{"formula": "Ba2NiWO6", "sg": "Fm-3m", "case": "+6.75% shear strain between [110] and [001]", "xc": "GGA-PBEsol", "maximum local spin moment [μ_B]": 1.588, "strain energy Es [meV per atom]": 15.98, "τ_shear [GPa]": 5.879, "measured": "unstrained Ba2NiWO6 (perovskite, Fm-3m): ordered moment = 2.3 μB (for Ni, neutron diffraction)"}
{"formula": "TeSe", "sg": "P4/mmm", "case": "-1.5% [110] uniaxial strain", "xc": "GGA-PBEsol", "density of states N(E) averaged over approximately EF ± 0.2 eV [states/eV per atom]": 0.524, "mean Fermi speed [10⁵ m/s]": 14.31}